| Crystal | System | Functional | Ca-O(ligand) coordination bond length [Å] | d$_{min}$(Ca–OH2) [Å] | Ca–H2O bond length (max) [Å] |
|---|---|---|---|---|---|
| [Ca(H$_{3}$SiO$_{4}$)(H$_{2}$O)$_{6}$]⁺(aq) | pentagonal bipyramidal, singlet, ligand bound by 1 O, protonated at O ×3; ligand, in any protonation state: silicate | B3LYP-D4/C-PCM with no outer waters | 2.345 | 2.394 | 2.536 |